Computed values

| Compound | Case | Functional | Result |
|---|---|---|---|
| otherwise H-covered Ge(001)-2×1 | reaction GeCl4(g) → GeCl3* + Cl* (dissociative adsorption) at the two atoms of one dimer (bare Ge and bare Ge), 2.56 nm² cell | r2SCAN+rVV10 | change in activation energy on including ZPE, with the adsorbed state as the initial state -0.01 eV; ΔZPE of the transition state relative to the separated reactants 0.00 eV; ΔZPE_ads before reaction 0.01 eV; ZPE correction to the reaction energy, separated reactants → product 0.02 eV |
| OH-terminated α-cristobalite SiO$_2$(101), 4.9 single SiOH/nm² | reaction O-BiCl2* + Sb(SiMe3)3 → O-BiCl(Sb(SiMe3)2)* + SiMe3Cl (ligand swap with a co-reactant; following O-H* + BiCl3 → O-BiCl2* + HCl; the grafted Bi is bonded to one O of the surface), periodic surface cell, 1.63 nm² | r2SCAN+rVV10 | change in activation energy on including ZPE, with the adsorbed state as the initial state 0.00 eV; ΔZPE of the transition state relative to the separated reactants 0.01 eV; ΔZPE_ads before reaction 0.01 eV; change in the reaction energy on including ZPE, for separated reactants going to separated products -0.01 eV |